Computed values

Within r2SCAN, the cubic manganese hexafluorotitanate(001) surface (Fm-3m) (d_slab = 4.0 Å) is found to have a surface energy of 0.39 J/m^2.

Within PBEsol, the trigonal Pd2ZrLaSb2(10-10) surface (P-3m1) (d_slab = 7.9 Å) is found to have a surface energy of 1.29 J/m^2.